Computed values

Q: What does r2SCAN give for orthorhombic AcMg2Au (Cmcm, #63)?
A: The field gradient Vzz (Ac) is 19.4 ×10²¹ V/m², the field gradient's asymmetry (Ac) is 0.34, the field gradient Vzz (Mg) is 0.72 ×10²¹ V/m², the field gradient's asymmetry (Mg) is 0.95, the quadrupole coupling size (Mg) is 3.48 MHz and the highest NQR line (Mg) is 0.928 MHz.

Q: What does r²SCAN+rVV10 give for Na2LiTlCl6 (R3)?
A: The field gradient Vzz (Li) is 0.021 ×10²¹ V/m², the field gradient's asymmetry (Li) is 0.00, the quadrupole coupling size (Li) is 0.020 MHz, the highest NQR line (Li) is 0.010 MHz, the field gradient Vzz (Tl) is 2.36 ×10²¹ V/m² and the field gradient's asymmetry (Tl) is 0.00.

Task: estimate the r2SCAN result for cubic Fr2TlEuF6 (Fm-3m, #225).
Answer: field gradient Vzz (Fr) 0.79 ×10²¹ V/m², field gradient's asymmetry (Fr) 0.01, field gradient Vzz (Tl) -1.63 ×10²¹ V/m², field gradient's asymmetry (Tl) 0.01, field gradient Vzz (F) 1.27 ×10²¹ V/m² and field gradient's asymmetry (F) 0.14

Task: estimate the r2SCAN result for orthorhombic YGe (Cmcm, #63).
Answer: field gradient Vzz (Ge) -11.2 ×10²¹ V/m², field gradient's asymmetry (Ge) 0.31, quadrupole coupling size (Ge) 53.0 MHz and highest NQR line (Ge) 8.77 MHz

Q: What does r²SCAN+rVV10 give for K2NbBr2Cl4 (C2/m)?
A: The field gradient Vzz (K) is 0.45 ×10²¹ V/m², the field gradient's asymmetry (K) is 0.43, the quadrupole coupling size (K) is 0.657 MHz, the highest NQR line (K) is 0.338 MHz, the field gradient Vzz (Nb) is 11.6 ×10²¹ V/m² and the field gradient's asymmetry (Nb) is 0.52.

Task: estimate the r2SCAN result for trigonal NaYCu2Sb2 (P-3m1, #164).
Answer: field gradient Vzz (Na) -0.09 ×10²¹ V/m², field gradient's asymmetry (Na) 0.00, quadrupole coupling size (Na) 0.236 MHz, highest NQR line (Na) 0.118 MHz, field gradient Vzz (Y) 0.38 ×10²¹ V/m² and field gradient's asymmetry (Y) 0.00

Q: What does r2SCAN give for orthorhombic Ta3Nb2B6 (Cmmm, #65)?
A: The field gradient Vzz (Nb) is 1.94 ×10²¹ V/m², the field gradient's asymmetry (Nb) is 0.96, the quadrupole coupling size (Nb) is 15.0 MHz and the highest NQR line (Nb) is 2.31 MHz.

Task: estimate the r²SCAN+U result for monoclinic CaYV2O6 (Pc, #7).
Answer: field gradient Vzz (Ca) -2.24 ×10²¹ V/m², field gradient's asymmetry (Ca) 0.24, quadrupole coupling size (Ca) 2.21 MHz, highest NQR line (Ca) 0.470 MHz, field gradient Vzz (Y) -6.74 ×10²¹ V/m² and field gradient's asymmetry (Y) 0.40

Task: estimate the r²SCAN+rVV10 result for tetragonal K2ThBr2Cl4 (I4/mmm, #139).
Answer: field gradient Vzz (K) 0.28 ×10²¹ V/m², field gradient's asymmetry (K) 0.00, quadrupole coupling size (K) 0.406 MHz, highest NQR line (K) 0.203 MHz, field gradient Vzz (Th) 16.1 ×10²¹ V/m² and field gradient's asymmetry (Th) 0.00

Q: What does r2SCAN give for Pd2TeSe2 (P21/m)?
A: The field gradient Vzz (Te) is -12.0 ×10²¹ V/m² and the field gradient's asymmetry (Te) is 0.29.

Task: estimate the r²SCAN+rVV10 result for monoclinic LaPuNBr3 (C2/m, #12).
Answer: field gradient Vzz (La) 8.15 ×10²¹ V/m², field gradient's asymmetry (La) 0.98, quadrupole coupling size (La) 40.6 MHz, highest NQR line (La) 7.80 MHz, field gradient Vzz (N) 2.05 ×10²¹ V/m² and field gradient's asymmetry (N) 0.76

Q: What does r2SCAN give for monoclinic KTl2InF6 (P21/c, #14)?
A: The field gradient Vzz (In) is -1.95 ×10²¹ V/m², the field gradient's asymmetry (In) is 0.63, the quadrupole coupling size (In) is 36.4 MHz and the highest NQR line (In) is 5.86 MHz.